With DFT-PBEsol, we obtain for the (5 5 -1)-oriented surface of Cu (copper) (space group #225) (miscut from (110), without reconstruction) (remark: not checked against measurements) a surface energy per unit area of 1.88 J/m2.
With binary-encounter-Bethe (BEB) theory on Hartree-Fock orbitals with an ωB97M-V threshold, we obtain for gaseous OsOF3 (name: trifluorooxoosmium) (remark: not checked against measurements; Hartree-Fock's electronic state may differ from DFT's) a total electron-impact ionization cross section at 12 eV of 0.0152 Å², a total electron-impact ionization cross section at 15 eV of 0.146 Å², a total electron-impact ionization cross section at 20 eV of 0.864 Å², a total electron-impact ionization cross section at 30 eV of 3.24 Å², a total electron-impact ionization cross section at 50 eV of 5.90 Å² and a total electron-impact ionization cross section at 70 eV of 7.06 Å².
With harmonic transition-state theory on r2SCAN+rVV10//rev-vdW-DF2, we obtain for the reaction N(CH3)2* → CH3NCH2* + H* on Al-terminated γ-TiAl(110) (remark: the same calculation in rev-vdW-DF2 missed its lab check on barriers; the slab's lower magnetic state isn't used) a log10 k_fwd (s⁻¹) at 200 °C of 1.1, a log10 k_fwd (s⁻¹) at 300 °C of 3.2, a log10 k_fwd (s⁻¹) at 400 °C of 4.7 and a common logarithm of the rate constant of the back reaction in s⁻¹ per site, at 300 °C and unit coverages of 2.8.
Calculations on Sn-for-Cu substitution at the (211) twin boundary in θ-CuAl2 (substitutional at a Cu site 3.1 Å from the GB plane, one solute per 0.74 nm²) with DFT-r2SCAN (remark: not checked against measurements; a lower, rearranged form isn't counted) yield a segregation energy E_seg (zero: solute substituting in bulk CuAl2, negative: bound) of 0.50 eV.